Q: What does PBE give for the (110) surface of rock-salt TiN in Fm-3m (9.0 Å film)?
A: The surface energy is 2.6 J/m².

Task: estimate the vdW-DF-cx result for a titanium atom occupying an antimony lattice site (Ti_Sb) in pyrargyrite silver thioantimonite (1 in every 4 substituted).
Answer: net spin moment of the cell 1 μB and largest spin moment on one atom 0.773 μB

Task: estimate the PBEsol result for a neutral tungsten antisite on the silicon site (W_Si) in WSiC2 in P63mc (32 atoms per supercell).
Answer: mean outward shift of the defect site's first shell of neighbours 0.076 Å and largest shift of a host atom 0.142 Å

Task: estimate the PBE result for Al5InN6 in P31m.
Answer: lattice constant a 5.542 Å, lattice constant c 5.148 Å, density 4.048 g/cm³, mean distance to the nearest neighbour 1.920 Å and shortest distance between two atoms 1.877 Å